| compound | symmetry | system | theory | remark | result |
|---|---|---|---|---|---|
| TaTi3C2Ge2 | Pmm2 | +1.6% uniaxial strain along [001] | LAK | doubtful: the average over energy may be far from the value at the Fermi level itself, and can even change the other way | average DOS within approximately ±0.2 eV of the Fermi level 0.538 states/eV per atom |
| Sc4CoPt3 | Pmm2, #25 | using the Sc4CoNi3 cell parameters | r2SCAN | - | average DOS within approximately ±0.2 eV of the Fermi level 0.731 states/eV per atom |
| CoGaAl | P42/mmc | +3% uniaxial strain along [001], other dimensions held | PBEsol | - | average DOS within approximately ±0.2 eV of the Fermi level 0.537 states/eV per atom; E(ε) − E(0) 12.18 meV/atom; σ_uniaxial (tensile > 0) 8.688 GPa |
| CaNiSnGe2 | I4mm, #107 | - | WC | - | average DOS within approximately ±0.2 eV of the Fermi level 0.360 states/eV per atom |
| LuNiGa5 | P4/mmm, #123 | under biaxial strain of +3% in the (001) plane | HSE12s | - | average DOS within approximately ±0.2 eV of the Fermi level 0.337 states/eV per atom; E(ε) − E(0) 16.23 meV/atom; average of the two in-plane principal stresses (tension taken as positive) 4.836 GPa |
| Pd7Sn3 | C2/m, #12 | under biaxial strain of +1% in the (001) plane | HSE06 | - | average DOS within approximately ±0.2 eV of the Fermi level 0.334 states/eV per atom; E(ε) − E(0) 2.188 meV/atom; average of the two in-plane principal stresses (tension taken as positive) 2.044 GPa |
| Mn2Fe3Al4 | P-3m1 | at 4 GPa | HSE06 | doubtful | average DOS within approximately ±0.2 eV of the Fermi level 0.191 states/eV per atom; near-EF spin polarization 21.46 %; largest local magnetic moment (spin contribution) 3.444 μ_B |
| Nb3C | Cmcm, #63 | - | r2SCAN | - | average DOS within approximately ±0.2 eV of the Fermi level 0.447 states/eV per atom |